We ran r2SCAN+rVV10 on Ca<sub>3</sub>Sn<sub>2</sub>S<sub>7</sub> in P6<sub>3</sub>, hexagonal (evaluated at temperature T = 300 K) and found that its median MFP of heat-carrying phonons is 51 nm, its thermal-conductivity-weighted median phonon group velocity is 2.5 km/s and its median τ<sub>ph</sub> (heat carriers) is 16 ps.